Simulation summary

GGA-PBEsol gives trigonal Na6OTe2 (space group P-3m1) an E_f of -1.00 eV/atom. LDA gives Hf3ZrRh2 (space group P4/mmm) (on the lattice of Hf3TaRh2) a D(E) averaged from about 0.2 eV below to about 0.2 eV above E_F of 0.763 states/eV per atom.